At the ωB97M-V/SMD//B3LYP-D4 with 12 explicit outer waters level, [AsO2(H3SiO4)2]- in aqueous media (tetrahedral, singlet, ligand bound by 2 O, protonated at O ×6; ligand, in any protonation state: silicate) shows a total outer-water charge (IAO) of -0.07 e. According to ωB97M-V/SMD//B3LYP-D4 with 12 explicit outer waters, Mn(NO3)(H2O)5²⁺ (aq) (octahedral, quintet, ligand bound by 1 O; ligand, in any protonation state: nitrate) has a total outer-water charge (IAO) of 0.83 e.